Formula  System  Method  Remark  O 1s binding energy shift in the initial-state approximation, relative to the O mean in the pristine film [eV]  Initial-state O 1s core-level binding energy shift relative to the same atom in the defect-free structure [eV]
a-InGaZnO4 (low density, 4.75 g/cc)  O atom (bonded to 2 In and 1 Zn; 3.43 Å from the defect) at interstitial H (charge +1; as a hydroxyl; nearest metals Zn at 2.5 Å, In at 2.6 Å, Ga at 2.6 Å, Zn at 2.6 Å and Zn at 2.8 Å)  DFT-r2SCAN  not checked against measurements; a learned potential made the glass; includes a lasting rearrangement of the glass; without the cell's charged background, about 0.2 eV higher per unit of positive charge; with the core hole its sign may differ  0.16  -0.11